First-principles data

According to r²SCAN+rVV10, a parallel bilayer of CdI2-type CaCl2 in AbC AbC stacking (sites lettered from the bottom, anions in capitals) (remark: not checked against measurements) has a calculated band-gap energy of 6.09 eV.

According to hybrid DFT (HSE06), polar o-HfO₂ co-doped on the cation sublattice with Y (3.12%) and V (3.12%) (fully relaxed Hf₃₀YVO₆₄ supercell, one special quasi-random structure) (remark: not checked against measurements) has a calculated band-gap energy (counting any defect levels) of 3.39 eV.

At the HSE06 on r²SCAN+rVV10 geometries level, neodymium-doped tetragonal HfO₂ (space group P42/nmc) with Nd on 6.25% of its cation sites and compensating vacancies on 1.56% of its O sites (epitaxially strained to the (001) plane of the polar phase at 0% biaxial strain, in its own lowest-energy orientation, single Hf₃₀Nd₂O₆₃ SQS) (remark: not checked against measurements; the tetragonal cell is distorted, and is tetragonal only on average; 4f levels left out) shows a calculated band-gap energy (counting any defect levels) of 5.62 eV.

According to r²SCAN+rVV10, the PtSe₂(1L)/In₂Te₃(1L) stack (polar In₂Te₃, α-In₂Se₃ prototype) ((2×2)/(√3×√3)R30° supercell, polar layer strained to match, polarization pointing away from PtSe₂ on its octahedral side) (remark: not checked against measurements) has a calculated band-gap energy of 0.86 eV.